First-principles data

a-InGaZnO4 obtained at a quenching rate of 3 K ps⁻¹, Zn atom (bonded to 4 O at 1.93 to 2.00 Å), sample 4, generated by quenching, no defect introduced by r2SCAN (remark: such values missed their lab check; a learned potential made the glass) => ⁶⁷Zn NMR quadrupolar coupling parameter C_Q -20.5 MHz, asymmetry parameter η of the electric field gradient tensor 0.29